First-principles data

With rev-vdW-DF2, we obtain for O2 adsorbed on the (0001) surface of Ru precovered with 3.1 Me-amd per nm² (1.59 nm² cell, Me-amd: N,N'-dimethylacetamidinate) (remark: this method missed its lab check on clean surfaces) an adsorption energy ΔE_ads (exothermic negative) of -2.57 eV.